First-principles data

| compound | space group | method | E_form [eV atom⁻¹] |
|---|---|---|---|
| orthorhombic Sn2Pa2Se7 | #44 | r2SCAN+rVV10 | -1.10 |
| monoclinic C7H8KNO3 | #14 | r2SCAN+rVV10 | -0.54 |